{"compound": "low-density a-InGaZnO4 (ρ = 5.53 g/cm³)", "system": "H atom (neighbours In at 1.97 Å (which has 4 O), In at 1.98 Å (5 O), In at 2.40 Å (4 O); nearest O at 2.43 and 2.50 Å) at an O vacancy holding one H (charge 0; as H on metal; the missing O was bonded to 3 In and 1 Zn; nearest metals In at 1.8 Å, Zn at 2.2 Å, In at 2.5 Å, In at 2.7 Å and In at 2.8 Å)", "method": "LAK on r2SCAN geometries", "remark": "not checked against measurements; a learned potential made the glass; it may ionize in a larger cell; this form is never the stable one in HSE06", "isotropic hyperfine constant A_iso of ¹H [MHz]": 60.9, "¹H HFCC (smallest-magnitude principal component) [MHz]": 57.4, "principal value of A(¹H) with the second-largest magnitude [MHz]": 57.9, "principal value of A(¹H) with the largest magnitude [MHz]": 67.2}
{"compound": "alpha-quartz SiO2", "system": "Pt interstitial defect (Pt_i), charge -1, spin 1/2, about C1 symmetry, nucleus: O with 2 Si at 1.61 to 1.72 Å, 2.84 Å from the atom with the most spin", "method": "HSE06", "remark": "this charge is never the stable one", "¹⁷O A-tensor eigenvalue of smallest magnitude [MHz]": -14.6, "intermediate-magnitude principal value of the ¹⁷O hyperfine tensor [MHz]": -14.8, "largest-magnitude principal value of the ¹⁷O hyperfine tensor [MHz]": -38.2, "core-polarization contribution to the ¹⁷O isotropic hyperfine coupling constant [MHz]": 6.15}
{"compound": "the second intermediate in the aqueous cleavage of the Si-O bond of Si(OH)F2-OSiH3 (a cluster model of SiO2) by H3PO4 with H3O⁺", "system": "3 further explicit waters, etchant at 1 mol/L, its parts already together, associative path; at this point: adduct", "method": "ωB97M-V/SMD//B3LYP-D4", "Wiberg bond index of the Si–O bond to the leaving group": 0.40, "IAO partial charge of the central Si [e]": 2.00, "leaving-oxygen IAO charge [e]": -0.84}
{"compound": "clean Ru(0001) surface", "system": "(1-ethyl-1,4-cyclohexadiene)(ethylbenzene)ruthenium adsorbed on a full inhibitor layer of butanethiol (bound by BuSH → C4H9S* + ½ H2; 5.7 per nm²), less one molecule per cell,, 1.57 nm² cell, gas at 10 Pa", "method": "transition-state theory on rev-vdW-DF2//r2SCAN+rVV10", "remark": "not checked against measurements; with estimated vibrations", "log10 θeq of the intact molecule at 250 °C, neglecting reactions": -9.2}
{"compound": "NH3OH⁺ cation in water", "system": "singlet, protonated at O on N and amine N; ligand, in any protonation state: hydroxylamine", "method": "B3LYP-D4/C-PCM with 12 explicit outer waters", "⟨nHB⟩ donated to outer-shell waters": 4, "average number of hydrogen bonds accepted from outer-sphere water molecules": 1.3}
{"compound": "Ir(111) with Si in a quarter of its top layer", "method": "r2SCAN+rVV10", "remark": "the added element's arrangement is assumed", "first moment of the d-projected DOS of top-layer Ir, relative to the Fermi level [eV]": -2.07}
{"compound": "GeAsSe", "space_group": "#52", "system": "substitutional P impurity at the Se site (P_Se)", "method": "DD-RSH-CAM", "nearest-neighbour P–Ge distance, charge state +1 [Å]": 2.31, "P dopant offset from the lattice site at q = +1 [Å]": 0.79, "nearest-neighbour P–Ge distance, charge state 0 [Å]": 2.30, "P dopant offset from the lattice site at q = 0 [Å]": 0.21, "nearest-neighbour P–Ge distance, charge state -1 [Å]": 2.26, "P dopant offset from the lattice site at q = -1 [Å]": 0.16}
{"compound": "B2H6 adsorbed on bare Ni(111)", "system": "coverage 1.20 per nm², reacted: split into B2H5 (on Ni) and H (on Ni), 2 B-H bonds opened", "method": "RPBE", "remark": "the same calculation in r2SCAN+rVV10 missed its lab check; other products may be lower", "E_ads for reactive adsorption from the gas phase (negative if exothermic) [eV]": -1.34}
{"compound": "formation of WOCl2 and CO2 from WO2Cl2 and CO by gas-phase O-atom transfer", "method": "PBE0-D3(BJ)//ωB97X-D3(BJ)", "remark": "the same calculation in ωB97M-V missed its lab check on transition metals' reaction enthalpies; strong spin-orbit coupling is left out", "enthalpy of reaction at 298 K [kJ/mol]": 96.3}
{"compound": "hexagonal GaN", "system": "Pt interstitial defect (Pt_i), net spin 0 μB at charge +2 and 1 μB at charge +1", "method": "HSE06", "remark": "such values missed their lab check", "PL FWHM (0 K, electron capture, initial charge +2) [eV]": 0.29}
{"compound": "V_O in amorphous In-Ga-O (In:Ga = 3:1 at. ratio)", "system": "180-atom sample no. 8", "method": "DD-PBE0 + transition-state theory with r2SCAN prefactors", "remark": "a learned potential made the glass; not checked against measurements; the highest saddle's energy is only estimated; corrected for the glass's own relaxation", "Ea of defect diffusion in charge state +2, 100–400 °C [eV]": 1.62, "log10 D0 (cm²/s), q = +2, 100–400 °C": 0.4}
{"compound": "zinc blende AlN with Zn on 4.17% of the cation sites and Ti on 4.17% of the cation sites", "system": "stress-free, one quasi-random Al44Zn2Ti2N48 cell", "method": "PBEsol", "remark": "not checked against measurements", "a-axis lattice constant [Å]": 4.393}
{"compound": "clean Mo(110) surface", "system": "Mo(CO)6 adsorbed on a full inhibitor layer of 1,2,4-triazole (bound by triazole → C2H3N3*; 2.6 per nm²), 1.54 nm² cell", "method": "r2SCAN+rVV10", "shortest distance from the molecule's O to an inhibitor's H [Å]": 2.48, "z(Mo, precursor) − z(top heavy atom, undisturbed layer) [Å]": 3.5, "Q_Bader(adsorbate) [e]": -0.06}
{"compound": "zinc blende Ge0.5Si0.5", "space_group": "#216", "system": "substitutional Br impurity at the Ge site (Br_Ge), ordered model, charge +1, no free-carrier scattering, 1e20 defects/cm³", "method": "r2SCAN + T-matrix and Boltzmann transport", "remark": "this method missed its lab check on dopants that give free carriers; rough, as its electronic state depends on the k-points; the real, disordered material conducts heat much less well; rough, as an atom is too loosely held to be harmonic", "phononic thermal conductivity kph at 200 K [W m-1 K-1]": 45.8, "phononic thermal conductivity kph at 400 K [W m-1 K-1]": 27.8, "phononic thermal conductivity kph at 600 K [W m-1 K-1]": 21.4}
{"compound": "overall reaction TiBr4(g) + 4 SiH3N(CH3)2(g) = TiSi2(s) + 4 CH3NCH2(g) + 2 SiBr2(g) + 8 H2(g)", "method": "r2SCAN+rVV10//rev-vdW-DF2", "remark": "this method missed its lab check, putting depositions too far uphill", "electronic contribution to the reaction energy [eV]": 9.79, "ΔG_rxn (200 °C, each gas at 1 bar) [eV]": 3.31, "ΔG_rxn (300 °C, each gas at 1 bar) [eV]": 2.18, "ΔG_rxn (400 °C, each gas at 1 bar) [eV]": 1.03}
{"compound": "TiBr4 adsorbed on the clean, buckled-dimer Ge(100)-p(2×2) surface", "system": "coverage 0.78 per nm², intact", "method": "rev-vdW-DF2//r2SCAN+rVV10", "remark": "the same calculation in r2SCAN+rVV10 missed its lab check", "electronic adsorption energy ΔE_ads, exothermic negative [eV]": -1.12}
{"compound": "NbB2", "space_group": "#191", "system": "Cu interstitial defect (Cu_i)", "method": "RPBE on r2SCAN geometries", "remark": "not checked against measurements; it pushes an atom of B off its site", "E_sol(Cu) vs. bulk Cu [eV]": 6.04}
{"compound": "F_O defect in a-In-Ga-Zn-O with a cation ratio of In:Ga:Zn = 2:3:1", "system": "charge -1, as a fluoride ion, with two electrons trapped near it, with F bonded to Ga at 2.07 Å, In at 2.12 Å", "method": "r2SCAN", "remark": "a learned potential made the glass; the ion has left its site, so it's more like an interstitial near a neutral vacancy", "highest local vibrational mode frequency of the defect (harmonic, frozen host) [1/cm]": 389, "Bader partial charge on that fluorine [e]": -0.80}
{"compound": "gas-phase ion-pair dissociation e⁻ + RhOF → RhO⁺ + F⁻ + e⁻", "method": "ωB97M-V//ωB97X-D3(BJ)", "remark": "not checked against measurements", "thermochemical reaction threshold ΔE(0 K) [eV]": 9.38}
{"compound": "Hf_Al at the 180° (21-30) domain wall in wurtzite AlN", "system": "an IDB* with a kink every 2½ cells, whose step moves those kinks, at -2% biaxial strain across the polar axis, charge +1, one defect per 81 Å² of wall", "method": "PBEsol on r2SCAN+rVV10 geometries", "remark": "not checked against measurements", "barrier to domain-wall motion in the defect-free reference, same wall area [eV]": 1.161}
{"compound": "hydrogen-passivated silicon (001) 2×1 surface having SB steps with rebonded edge atoms", "system": "reaction SiCl4(g) + H* → SiCl3* + HCl(g) (exchange with a surface group; the two bonds swap partners) at a surface Si atom that is rebonded to a step, 4.73 nm² cell", "method": "RPBE//r2SCAN+rVV10", "remark": "not checked against measurements; a lower path may exist", "activation energy from the adsorbed state [eV]": 2.28, "ΔETS with reactants at infinite separation as reference [eV]": 2.54, "Ea,rev (from adsorbed products) [eV]": 1.59, "overall activation energy, largest rise from any state to a later one, with desorption included [eV]": 2.54}
{"compound": "isolated neutral N–Mn atom pair", "system": "lowest electronic state found, classical scattering by the repulsive part of the potential, Mn striking N at rest, by laboratory energy", "method": "scalar-relativistic r2SCAN", "remark": "not checked against measurements", "nuclear stopping cross section per target atom at a projectile energy of 492 eV [eV Å²]": 295, "nuclear stopping cross section per target atom at a projectile energy of 1477 eV [eV Å²]": 534, "nuclear stopping cross section per target atom at a projectile energy of 4922 eV [eV Å²]": 858, "nuclear stopping cross section per target atom at a projectile energy of 14767 eV [eV Å²]": 1060}
{"compound": "Al", "space_group": "Fm-3m", "system": "Zr on Al's site next to a vacancy of Al, in the lowest form on its migration path", "method": "r2SCAN", "remark": "the same calculation in PBEsol missed its lab check", "relaxation volume ΔV_rel [Å³]": 5.1}
{"compound": "polar o-HfO2 with 6.25% of the cations replaced by Fe and 1.56% of the O sites left vacant as compensation", "system": "stress-free, one quasi-random Hf30Fe2O63 cell, uniform polarization reversal through the tetragonal structure", "method": "LDA", "remark": "not checked against measurements; the tetragonal structure is distorted", "polarization reversal barrier [meV per formula unit]": 54.5, "energy difference between the reversed and initial states at fixed dopant positions [meV per formula unit]": 4.7, "switched charge density along c divided by two (Ps) [μC/cm2]": 53.2}